{"compound": "ZrMoSe₄", "space_group": "#187", "system": "phosphorus substituting for selenium (PSe) (next to 3 Zr), substituted fraction x = 1/16", "method": "GFN1-xTB (tight binding)", "remark": "doubtful: it relaxed to a cell whose proportions differ from the given one's by over 8%", "DOS near E_F (about ±0.4 eV) [states/eV per atom]": 0.342}
{"compound": "FePd₂Ni₄", "space_group": "#12", "method": "PET-OMat-S (machine-learned potential)", "mean atomic volume [Å3/atom]": 12.1}
{"compound": "PtSb₂", "space_group": "#164", "method": "optB88-vdW", "DOS near E_F (about ±0.2 eV) [states/eV per atom]": 0.597, "average electron speed at the Fermi level [10⁵ m/s]": 8.442}
{"compound": "SiGe", "space_group": "P1", "method": "DFT-PBE", "lattice constant a [angstrom]": 3.978, "b-axis lattice constant [angstrom]": 6.518, "unit cell dimension c [angstrom]": 7.418}
{"compound": "YSc4N5", "space_group": "C2/m", "method": "PET-OMat-S (machine-learned potential)", "remark": "without LO-TO splitting", "top zone-centre optical mode [1/cm]": 601}
{"compound": "ordered Ga₀.₈Al₀.₂As", "space_group": "#8", "system": "(11-20) surface, slab thickness = 4.0 Å", "method": "DFT-PBEsol", "computed E_g (direct) [eV]": 1.751, "experimental value": "Ga0.8Al0.2As (alloy, F-43m): band gap = 1.76 eV (film, low temperature, -400 mV bias, photocurrent onset)"}
{"compound": "WMoTe4", "space_group": "P-6m2", "system": "Nb substituting for Mo, 1 in 4", "method": "optB86b-vdW", "remark": "doubtful: it includes the strain energy of another functional's geometry", "energy of substitution [eV]": -0.40}
{"compound": "ordered W₀.₂₅Mo₀.₇₅S₂", "space_group": "#187", "system": "neutral molybdenum vacancy defect (VMo) (site 1 of 2), 48-atom simulation cell", "method": "PBE+D3(BJ)", "remark": "doubtful: the moment doesn't fit the electron count, so bands are partly filled on this k-mesh", "computed E_LUMO − E_HOMO [eV]": 0.000}
{"compound": "hexagonal La₂O₃", "space_group": "#164", "system": "nitrogen substituting for oxygen (NO) (6-fold site), biaxial ε_∥ = +1.5% on (0001), doping level 1/18", "method": "DFT-PBEsol", "energy of substitution [eV]": 5.30}
{"compound": "ZrC", "space_group": "#160", "system": "neutral zirconium vacancy defect (VZr) (site 2 of 2), 28-atom simulation cell", "method": "DFT (LDA)", "computed E_LUMO − E_HOMO [eV]": 0.000}
{"compound": "MgZn₂O₃", "space_group": "#71", "method": "MACE-MPA-0 (machine-learned potential)", "heat of formation [eV/atom]": -1.90}
{"compound": "ordered SnS₀.₅Se₀.₅", "space_group": "#166", "system": "(11-20) surface, slab thickness = 8.3 Å", "method": "optB86b-vdW", "ionization potential [eV]": 4.68}